Calculated properties

## CrNiLa2O6 (P2_1/c)
r2SCAN+U results
calculated minimum direct energy gap: 0.65 eV

## KPt2ScO6 (C2/m)
HSE06 results
calculated minimum direct energy gap: 3.92 eV

## YbLiO2 (I4_1/amd)
HSE06 results
calculated minimum direct energy gap: 5.11 eV

## VFeCaO5 (C2/c)
r²SCAN results
calculated minimum direct energy gap: 1.04 eV

## Zn2YCsPo4 (P-3m1)
HSE06 results
calculated minimum direct energy gap: 0.48 eV

## Fe2Ti2O7 (Cm)
r2SCAN+U results
calculated minimum direct energy gap: 2.43 eV

## Au3Cs3Sb2 (Cmcm)
HSE06 results
calculated minimum direct energy gap: 1.72 eV

## AuTeI (P2_1/c)
HSE06 results
calculated minimum direct energy gap: 1.45 eV
observed: optical gap 0.9 eV (approximate value, spectral reflectance)

## Li3SF (P6_3/mmc)
HSE06 results
calculated minimum direct energy gap: 4.93 eV

## Li2Yb8O9 (P-31m)
HSE06 results
calculated minimum direct energy gap: 1.02 eV

## SnCoO3 (R3c)
r2SCAN+U results
calculated minimum direct energy gap: 1.65 eV

## BeLiN (P2_1/c)
r2SCANh results
calculated minimum direct energy gap: 4.19 eV
ρ: 1.99 g cm⁻³
formation energy with respect to competing phases: -85 meV atom⁻¹

## PbKIF2 (I4mm)
HSE06+D3 results
calculated minimum direct energy gap: 4.06 eV
ρ: 5.75 g cm⁻³
formation energy with respect to competing phases: 6 meV atom⁻¹

## RbF (Amm2)
HSE06 results
calculated minimum direct energy gap: 8.08 eV
observed: RbF (NaCl structure, Fm-3m): band gap 10.3 eV

## K3NiO2(SeO3) (P-1)
r2SCAN+U results
calculated minimum direct energy gap: 1.80 eV

## NiBaP2 (Pmma)
HSE06 results
calculated minimum direct energy gap: 1.27 eV

## TiO2 (C2/m)
HSE06 results
calculated minimum direct energy gap: 4.18 eV
observed: TiO2 (anatase, I41/amd): smallest direct gap 3.5 eV

## rock-salt BaO
r2SCANh results
calculated minimum direct energy gap: 3.11 eV
ρ: 6.01 g cm⁻³
formation energy with respect to competing phases: -520 meV atom⁻¹
observed: smallest direct gap 3.98 eV (NaCl type, single crystal, 2 K, direct gap at X point), density 5.992 g/cm³ (rock salt, 298 K, X-ray density)

## LiBaBi (P63/mmc)
HSE06 results
calculated minimum direct energy gap: 1.15 eV

## Ba(OH)2·H2O (Cm)
r2SCAN+rVV10 results
calculated minimum direct energy gap: 5.14 eV

## AlIn3Sb4 (I-42m)
r²SCAN results
calculated minimum direct energy gap: 0.51 eV

## CaVMoO6 (Cm)
r²SCAN results
calculated minimum direct energy gap: 0.53 eV

## Tl4GeS4 (Cc)
r2SCAN+rVV10 results
calculated minimum direct energy gap: 2.10 eV

## 4H-AlN
HSE06 results
calculated minimum direct energy gap: 5.57 eV
observed: AlN (4H, P63mc): band gap 5.9 eV (film, 298 K, approximate value, epitaxial layer on 4H-SiC, reflectance spectra)